Computed values

| formula | symmetry | functional | bulk modulus [GPa] |
|---|---|---|---|
| Pt2Si2S3O3 | Cm | rVV10 | 37 |